First-principles data

When BaPbZr2O6 in P4/mmm (+3% uniaxial strain along [110], other dimensions held) is calculated with rSCAN, the computed Eg is 3.56 eV.

When palladium diselenide in Pa-3 (+1.5% biaxial strain in the (110) plane) is calculated with DFT-LDA, the electronic DOS in a window of about ±0.4 eV centered on the Fermi energy is 0.580 states/eV per atom, the ΔE vs. the undeformed cell is 2.877 meV/atom and the average of the two in-plane principal stresses (tension taken as positive) is 1.744 GPa.

When Zr3HfO8 in P4/mmm is calculated with r2SCAN meta-GGA, the computed Eg is 3.87 eV.

When Pd2GeSi in P21 is calculated with r2SCAN meta-GGA (remark: doubtful: it relaxed to a cell whose proportions differ from the given one's by over 8%), the electronic DOS in a window of about ±0.2 eV centered on the Fermi energy is 0.260 states/eV per atom.

When Ga5PSb4 in P4/mmm (at 6 GPa) is calculated with r2SCAN meta-GGA, the computed Eg is 0.00 eV.

When ordered Hf0.5Ti0.5FeH in Amm2 (+0.8% biaxial strain in the (001) plane) is calculated with GGA-PBE, the longest Hf–X distance (X = first-shell neighbor) is 2.363 Å and the (001) out-of-plane strain is -0.820 %.

When sodium niobate in R3m (-0.75% biaxial strain in the (0001) plane) is calculated with PBE+D3(BJ)-ATM+SOC, the ΔE vs. the undeformed cell is 1.154 meV/atom and the average of the two in-plane principal stresses (tension taken as positive) is -2.014 GPa.

We ran GGA-PBEsol on bismuth cobaltite in R3c (+1% biaxial strain in the (0001) plane) and found that its lattice parameter along the a axis is 5.460 Å, its cell length c is 12.72 Å, its ρ_calc is 9.580 g/cm^3, its mean nearest-neighbor separation is 2.020 Å, its shortest bond length from Co to its first coordination sphere is 1.933 Å and its longest Co–X distance (X = first-shell neighbor) is 1.961 Å.

We ran LAK on Mo2As2O in R-3m (+3% uniaxial strain along [0001]) and found that its volume is 21.3 Å³/atom.

We ran MACE-MPA-0 (machine-learned potential) on Cu3Au-type NiPt3 (-3.6% biaxial strain in the (110) plane) and found that its ΔE vs. the undeformed cell is 37.77 meV/atom and its average of the two in-plane principal stresses (tension taken as positive) is -10.42 GPa.

We ran DFT-LDA on SnHgSeTe in R3m and found that its computed Eg is 0.00 eV.

When NaMgVO4 in Cmcm is calculated with GGA-PBEsol, the lattice parameter along the a axis is 5.596 Å, the unit-cell edge length b is 8.802 Å, the cell length c is 6.751 Å, the ρ_calc is 3.241 g/cm^3, the mean nearest-neighbor separation is 1.825 Å and the shortest bond length from V to its first coordination sphere is 1.681 Å.